Simulation summary

initially bare Si(100), with buckled dimers (p(2×2)), then modified (added HBr: 0.8 per nm²), recoil ejection of SiH from the surface, kick along the outward normal to the group SiH as a whole, which has 3 Si-Si bonds to the surface and whose Si lies 2.02 Å below the highest atom, 1.18 nm² cell at 0 K, one trajectory after a recoil of 8.174 eV by r2SCAN molecular dynamics → magnetic moment within the SiH's atomic spheres (at 100.93 fs) 0.25 μB, magnetic moment within the SiH's atomic spheres (at 127.48 fs) 0.24 μB, magnetic moment within the SiH's atomic spheres (at 161.19 fs) 0.24 μB, magnetic moment within the SiH's atomic spheres (at 198.42 fs) 0.22 μB, magnetic moment within the SiH's atomic spheres (at 260.73 fs) 0.27 μB